[RPBE//rev-vdW-DF2] an adlayer of OH on Si-terminated C54-TiSi2(111), 1.36 nm² cell (remark: not checked against measurements; the surface itself rearranges; at best metastable in rev-vdW-DF2; may be far too high, as forms that rebuild the surface were set aside): adsorbate formation energy averaged over the layer, 15.4 nm⁻², with chemical potentials set by H2O(g) and H2(g) = -0.58 eV, adsorbate formation energy averaged over the layer, 17.6 nm⁻², with chemical potentials set by H2O(g) and H2(g) = -0.46 eV
[scalar-relativistic r2SCAN] pair of neutral He and Fe atoms in vacuum, in the lowest electronic state located: relative energy E_rel of the second-lowest vs. the lowest electronic configuration found at 0.3 Å = 0.90 eV, relative energy E_rel of the second-lowest vs. the lowest electronic configuration found at 1 Å = 0.77 eV, relative energy E_rel of the second-lowest vs. the lowest electronic configuration found at 1.1 Å = 0.54 eV, relative energy E_rel of the second-lowest vs. the lowest electronic configuration found at 1.2 Å = 0.21 eV, relative energy E_rel of the second-lowest vs. the lowest electronic configuration found at 1.3 Å = 0.01 eV, relative energy E_rel of the second-lowest vs. the lowest electronic configuration found at 1.4 Å = 0.09 eV
[HISS] monoclinic ZrO2 [P21/c], S on O's site, on the O site with 3 Zr neighbours at a mean 2.09 Å, net spin 1 μB at charge +1 and 0 μB at charge 0 (remark: it has rearranged away from the named sites; one charge is never the lowest (negative U); the host also self-traps holes; such barriers missed their lab check, and real ones can be far lower): Marcus barrier for hole capture in charge state 0 = 0.10 eV
[optB88-vdW//r2SCAN+rVV10] amorphous SiO2 with 4.1 OH per nm², reaction [C4H9O3P]H* + HfCp(NMe2)3 → [C4H9O3P]Hf(C5H5)(NMe2)2* + HNMe2 (HfCp(NMe2)3 = (cyclopentadienyl)tris(dimethylamido)hafnium) at a full inhibitor layer of butylphosphonic acid (bound by BuPO3H2 + OH* → PC4H10O3* + H2O; 3.4 per nm²), less one molecule per cell,, 1.45 nm² cell (remark: not checked against measurements; one patch of a glass that a learned potential made; the slab has a lower form): ΔE_rxn (separated reactants → adsorbed products) = -2.18 eV, reaction energy between isolated reactants and isolated products = -1.49 eV
[transition-state theory on optB88-vdW//r2SCAN+rVV10] clean (111) surface of copper, tetrakis(dimethylamido)hafnium adsorbed on a full inhibitor layer of pyrrole (bound by pyrrole → C4H4N* + ½ H2; 4.0 per nm²), less one molecule per cell,, slab cell with a surface area of 1.48 nm² (remark: not checked against measurements; the inhibitors move aside, over an unknown barrier; with estimated vibrations): Arrhenius parameter Ea of molecular desorption at 250 °C = 1.25 eV, log10 k_des (k_des in s⁻¹) for desorption of the intact molecule at 150 °C = 7.4, log10 k_des (k_des in s⁻¹) for desorption of the intact molecule at 250 °C = 10.3, log10 k_des (k_des in s⁻¹) for desorption of the intact molecule at 350 °C = 12.2
[r2SCAN meta-GGA] Ti-alloyed polar Pca2₁ ZrO2 with Ti on 6.25% of cation sites, film orientation (111), biaxial strain +1%, one Zr30Ti2O64 SQS, switching path: uniform, via tetragonal (remark: the same calculation in r2SCAN+rVV10 missed its lab check; real films switch at far lower fields): intrinsic switching field from the maximum slope of the energy path, forward = 6.9 MV/cm, intrinsic Ec from the steepest slope of the path (backward) = 9.8 MV/cm
[RPBE//r2SCAN+rVV10] clean tungsten (110) surface, reaction W(CO)6 → W(CO)5* + CO* (dissociative adsorption), lateral cell area of 1.13 nm² (remark: not checked against measurements): reaction energy from separated reactants to product = -2.57 eV
[optB88-vdW//PBE0-D3(BJ)] the gas-phase reaction Al(CH3CH(CH2)CH3)F2 → AlHF2 + CH3C(CH2)CH3 (remark: not checked against measurements): reaction enthalpy at 298 K = 98.2 kJ/mol
[r2SCAN ΔSCF on r2SCAN+rVV10 geometries] pristine ruthenium (0001) substrate, surface Ru atom (bonded to H and 9 Ru, and to C of the adsorbate; level with the adsorbate-free surface's top heavy atom) beside reacted tricarbonyl(2,3-dimethylbutadiene)ruthenium (split into C8H10O2Ru (on Ru) and CO (on Ru)), surface concentration Γ = 0.99 nm⁻² (remark: its lab check passed, but had no case like this; other products may be lower): EB(Ru 3d5/2) (EF = 0, calibrated to one experimental line) = 279.77 eV, XPS chemical shift of Ru 3d5/2 from the substrate component = -0.22 eV, Ru 3d5/2 core-level shift excluding final-state screening, relative to the same line of the substrate = -0.19 eV, Ru 3d5/2 final-state shift vs. the substrate line = -0.03 eV
[DD-RSH-CAM] bixbyite diindium trioxide, aluminum-on-indium substitution (AlIn), site 8a, first coordination shell 6 × O, average site–O distance 2.18 Å (remark: the carriers may be the host's own; a charge may not be stable; a further charge may be stable): upper limit of the stable charge-state range = 2 e
[r2SCAN meta-GGA] amorphous oxide with a metal composition of In:Ga:Zn = 1:4:1, In atom (bonded to 6 O; 2.79 Å from the defect) at interstitial H (charge -1; as a hydroxyl; nearest metals Ga at 2.4 Å, Zn at 2.6 Å, In at 2.8 Å, In at 2.9 Å and Ga at 3.2 Å) (remark: not checked against measurements; a learned potential made the glass; metals trap two of the electrons, and in HSE06 such forms are almost never as stable as charge +1; without the cell's charged background, about 0.2 eV higher per unit of positive charge; with the core hole its sign may differ): initial-state indium 1s core-electron binding energy minus its mean value in the film without defects = 0.00 eV, change in the atom's initial-state In 1s binding energy on introducing the defect = 0.06 eV
[PW6B95-D3(BJ)//ωB97X-D3(BJ)] reactant complex of the gas-phase abstraction Ir(acac)(cod) + OH → Ir(CH3C(O)CHC(CH2)O)(cod) + H2O, doublet; acac: acetylacetonate, cod: 1,5-cyclooctadiene (remark: not checked against measurements): 298 K enthalpy referenced to the isolated reactants = -146.8 kJ/mol